At the transition-state theory on r2SCAN+rVV10 (no better than guessing on published processes) level, the initial uptake of Mo(CO)6 after the inhibitor bis(dimethylamino)dimethylsilane (100 Pa; a layer with a one-molecule gap in each cell wherever it stays) on clean W(110) vs. a-Si3N4, σ(NH2) = 4.3 nm⁻², σ(NH) = 4.3 nm⁻² (p_precursor = 10 Pa) (remark: this method missed its lab check on sticking probabilities; first steps on ideal surfaces, not a film's selectivity; one patch of a glass that a learned potential made; the slab has a lower form; this approach missed its lab check on selectivity; uptake on W(110) may be too high) shows a log10 of the uptake rate on W(110) over that on Si3N4 (150 °C) of 11.8, a log10 of the uptake rate on W(110) over that on Si3N4 (250 °C) of 10.3 and a log10 of the uptake rate on W(110) over that on Si3N4 (350 °C) of 9.3.